crystal & symmetry & theory & result \\
\hline
V4NiPd2 & Cmmm & r²SCAN & ρ_calc 8.344 g cm⁻³; mean NN distance 2.367 angstrom; lattice constant a 4.981 angstrom; lattice parameter b 8.309 angstrom; lattice constant c 4.571 angstrom; average bond length from Ni to its 12 closest atoms 2.614 angstrom \\
ZnPdLiNaO4 & #10 & GGA-PBEsol & ρ_calc 5.352 g cm⁻³; mean NN distance 2.097 angstrom; lattice constant a 5.366 angstrom; lattice parameter b 3.025 angstrom; lattice constant c 5.444 angstrom; conventional-cell β 111.1 degrees \\